Computed values

[GGA-PBE] Pb2GaVO6 (P4/mmm), under 8 GPa (remark: doubtful: the k-mesh, or the interpolation on it, may be too coarse): density of states within about 0.2 eV of the Fermi level = 0.051 states/eV per atom